Calculated properties

Crystal  Symmetry  Case  Theory  Net spin on all the Al atoms [electrons]  Net spin on all the Fe atoms [electrons]  Net spin on all the O atoms [electrons]
α-Al2O3  #167  Fe replacing Al, spin-3/2 center with charge -2 and roughly C3 symmetry  PBEsol on HSE06 geometries  0.00  2.78  0.23